First-principles data

## TiHf2N2 in R-3m, +1.12% shear deformation between [0001] and [1-100]
HSE03+SOC results
remark: doubtful: the average over energy may be far from the value at the Fermi level itself, and can even change the other way
DOS within ~0.2 eV of EF: 0.301 states/eV per atom

## NbTaHfC3 in P3m1, +1.2% isotropic strain within the (11-20) plane
EV93 results
DOS within ~0.2 eV of EF: 0.286 states/eV per atom